| Formula | Symmetry | Case | experiment | Method | Calculated E_gap [eV] |
|---|---|---|---|---|---|
| Al1 O4 W1 | C2/m, monoclinic | - | - | r2SCANh | 2.17 |
| NiO(OH) | R-3m | - | NiO(OH) (phase not stated): optical gap = 1.75 eV (approximate, n-type, charged electrode material, optical absorption) | r2SCAN | 0.00 |
| ordered Cs₀.₄Li₀.₆I | C2/m, monoclinic | - | - | HSE06 | 4.96 |
| lithium iron(III) oxide (LiFeO₂) | Pmc2₁, orthorhombic | - | - | r2SCAN+U | 3.64 |
| defect chalcopyrite HgGa2Te4 | I-4 | - | - | DD-RSH-CAM with spin-orbit coupling | 1.48 |
| gadolinium diiodide (GdI₂) | P2/c, monoclinic | - | - | HSE06 | 0.00 |
| Ba2CoSb2 | Ibam | - | - | r2SCAN+rVV10 | 0.00 |
| Ag3 Cs2 K1 P2 | R3̄m, rhombohedral | - | - | r2SCAN+rVV10 | 1.71 |
| S3 Sb1 Tl3 | R3m, rhombohedral | - | band gap = 1.48 eV (direct) | G0W0 with spin-orbit coupling | 1.08 |
| open-framework silicon (Si24) | - | - | band gap = 1.3 eV (open-framework Si24, quasidirect) | an optimally tuned hybrid | 1.03 |
| As2 Au3 Cs3 | Cmcm, orthorhombic | - | - | HSE06 | 1.80 |
| ordered KBa₀.₅Sr₀.₅As | P6̄m2, hexagonal | start: r²SCAN | - | GW (G0W0 from r2SCAN) | 1.51 |
| Ag1 Br2 Rb1 | R3̄m, rhombohedral | ISPIN = 1 | - | r2SCAN+rVV10 | 3.66 |
| As1 Bi1 Ir2 S2 | P2₁, monoclinic | - | - | HSE06 | 1.65 |
| SrP2N4 | Cm | - | - | r2SCAN | 4.46 |
| SrCaSi2O6 | Fm-3m | no spin | - | r2SCAN | 4.30 |